formula	space group	method	result
monoclinic C6H8CuN6O8	P21/c, no. 14	r²SCAN+rVV10	saturation magnetisation μ_0M_s 0.046 T
orthorhombic Ba3 In2 O9 Os1	Immm, no. 71	DFT (r2SCAN)	saturation magnetisation μ_0M_s 0.11 T; spin polarization of the density of states at the Fermi level 100 %
rhombohedral Pt2 Ta3 V3	R32, no. 155	DFT (r2SCAN)	saturation magnetisation μ_0M_s 0.068 T; spin polarization of the density of states at the Fermi level 31 %
MgHfCuIn	P4mm	DFT (r2SCAN)	saturation magnetisation μ_0M_s 0.043 T; spin polarization of the density of states at the Fermi level -21 %
tetragonal Ce2 Se4 U1	I-42d, no. 122	r²SCAN+rVV10	saturation magnetisation μ_0M_s 0.39 T; spin polarization of the density of states at the Fermi level 95 %
Rb3Li2PuF9	P-3m1	r²SCAN+U	saturation magnetisation μ_0M_s 0.19 T
CaLaN	P4/nmm	r²SCAN+rVV10	saturation magnetisation μ_0M_s 0.057 T; spin polarization of the density of states at the Fermi level -16 %
monoclinic Cr3 S2 Se2	C2/m, no. 12	DFT (r2SCAN)	saturation magnetisation μ_0M_s 0.88 T; spin polarization of the density of states at the Fermi level 100 %
rhombohedral Cr3 Fe1 W2	R-3m, no. 166	DFT (r2SCAN)	saturation magnetisation μ_0M_s 0.49 T; spin polarization of the density of states at the Fermi level -38 %
hexagonal Rh1 Sn1 Ti1	P-62m, no. 189	DFT (r2SCAN)	saturation magnetisation μ_0M_s 0.072 T; spin polarization of the density of states at the Fermi level 63 %
monoclinic Cd1 K3 O9 Pu2	Cm, no. 8	r²SCAN+U	saturation magnetisation μ_0M_s 0.051 T
monoclinic F8 Ni3 Tl2	C2/m, no. 12	r²SCAN+U	saturation magnetisation μ_0M_s 0.34 T
monoclinic Ag2 K2 S4 U1	C2/m, no. 12	DFT (r2SCAN)	saturation magnetisation μ_0M_s 0.11 T
cubic Mn1 Np1 O6 Ra2	Fm-3m, no. 225	r²SCAN+U	saturation magnetisation μ_0M_s 0.45 T
orthorhombic Ga1 Ni3 V2	Cmmm, no. 65	DFT (r2SCAN)	saturation magnetisation μ_0M_s 0.69 T; spin polarization of the density of states at the Fermi level 16 %
trigonal Ba1 F6 Na1 V1	P312, no. 149	r²SCAN+U	saturation magnetisation μ_0M_s 0.16 T
triclinic C20H14CuO10	P-1, no. 2	r²SCAN+rVV10	saturation magnetisation μ_0M_s 0.028 T
orthorhombic Co2 Sn1 Y6	Immm, no. 71	DFT (r2SCAN)	saturation magnetisation μ_0M_s 0.009 T; spin polarization of the density of states at the Fermi level 13 %
monoclinic Na3 Sc2 Se6 U1	C2/m, no. 12	DFT (r2SCAN)	saturation magnetisation μ_0M_s 0.12 T
cubic Ag3 Co4 O12 Sr1	Im-3, no. 204	r²SCAN+U	saturation magnetisation μ_0M_s 0.40 T; spin polarization of the density of states at the Fermi level 100 %
Zr2Ge	Pnma	DFT (r2SCAN)	saturation magnetisation μ_0M_s 0.13 T; spin polarization of the density of states at the Fermi level -15 %
tetragonal Ag1 Cl6 Cs2 Ni1	I4/mmm, no. 139	r²SCAN+U+rVV10	saturation magnetisation μ_0M_s 0.046 T; spin polarization of the density of states at the Fermi level 100 %
monoclinic Ge2 Pt1 Sc2	C2/m, no. 12	DFT (r2SCAN)	saturation magnetisation μ_0M_s 0.031 T; spin polarization of the density of states at the Fermi level 21 %
CsKEu2I6	Amm2	r²SCAN+rVV10	saturation magnetisation μ_0M_s 0.34 T
tetragonal Ni4 Rh3	I4/mmm, no. 139	DFT (r2SCAN)	saturation magnetisation μ_0M_s 0.82 T; spin polarization of the density of states at the Fermi level -48 %
rhombohedral K4 Na1 Pa3 S8	R-3m, no. 166	r²SCAN+rVV10	saturation magnetisation μ_0M_s 0.11 T; spin polarization of the density of states at the Fermi level 100 %
tetragonal Ga1 Ge4 S40 V20	I-4, no. 82	DFT (r2SCAN)	saturation magnetisation μ_0M_s 0.050 T
Ni3RhO6	R-3	r²SCAN+U	saturation magnetisation μ_0M_s 0.34 T; spin polarization of the density of states at the Fermi level 100 %
orthorhombic Cs4 Mn1 Se4	Ccce, no. 68	r²SCAN+rVV10	saturation magnetisation μ_0M_s 0.098 T; spin polarization of the density of states at the Fermi level 100 %
Sc6Fe2Ag	Immm	DFT (r2SCAN)	saturation magnetisation μ_0M_s 0.042 T; spin polarization of the density of states at the Fermi level -32 %
HgMnSbI6	P312	r²SCAN+U+rVV10	saturation magnetisation μ_0M_s 0.14 T; spin polarization of the density of states at the Fermi level -38 %
monoclinic Cr1 Ni6 Rh2	C2/m, no. 12	DFT (r2SCAN)	saturation magnetisation μ_0M_s 0.29 T; spin polarization of the density of states at the Fermi level -64 %